Computed values

RPBE ΔSCF on r2SCAN+rVV10 geometries gives a surface Pt atom (bonded to 9 Pt, and to Cl of the adsorbate; 0.1 Å above the adsorbate-free surface's top heavy atom) beside intact adsorbed SiMe3Cl on bare Pt(111) (coverage 0.94 per nm²) (remark: its lab check passed, but had no case like this; at best metastable, as a reacted form is lower) a core-level Pt 4f7/2 binding energy (from the Fermi level, calibrated to one measured line) of 70.84 eV and a core-level Pt 4f7/2 binding-energy shift (relative to the substrate's own line) of -0.22 eV.